Calculated properties

1. Ag2HgGeSe3S (Cm): r2SCAN+rVV10 cell volume per atom 24.9 Å³/atom
2. Ca$_{2}$NiPt$_{3}$Sn$_{4}$ (#115): r2SCAN meta-GGA cell volume per atom 21.8 Å³/atom
3. LaMgCu$_{2}$Si$_{2}$ (#164): r2SCAN meta-GGA cell volume per atom 17.8 Å³/atom
4. Cs3TmBi2Se6 (C2/m): r2SCAN+rVV10 cell volume per atom 32.7 Å³/atom
5. Pt$_{12}$Zn$_{3}$Al (#123): r2SCAN meta-GGA cell volume per atom 14.8 Å³/atom
6. K$_{3}$FeTa$_{2}$O$_{9}$ (#164): r2SCAN+U cell volume per atom 12.8 Å³/atom
7. Sr$_{4}$AgAu$_{2}$ (#8): r2SCAN meta-GGA cell volume per atom 34.2 Å³/atom
8. Zr2IBr5 (Amm2): r2SCAN+rVV10 cell volume per atom 32.4 Å³/atom
9. BaSrCu$_{2}$Sb$_{2}$ (#164): r2SCAN+rVV10 cell volume per atom 27.1 Å³/atom
10. Mg3Au4Al2 (C2/m): r2SCAN meta-GGA cell volume per atom 17.8 Å³/atom
11. Y4Ag3Zn (Pmm2): r2SCAN meta-GGA cell volume per atom 24.4 Å³/atom
12. Cu$_{4}$Au (#12): r2SCAN meta-GGA cell volume per atom 12.8 Å³/atom
13. Sm$_{3}$Co$_{2}$Ge$_{4}$ (#12): r2SCAN meta-GGA cell volume per atom 19.7 Å³/atom
14. Ti$_{2}$NbMn (#123): r2SCAN meta-GGA cell volume per atom 15.4 Å³/atom
15. InSn$_{5}$Te$_{6}$ (#12): r2SCAN+rVV10 cell volume per atom 31.3 Å³/atom
16. K2NaVCl6 (Fm-3m): r2SCAN+U+rVV10 cell volume per atom 25.2 Å³/atom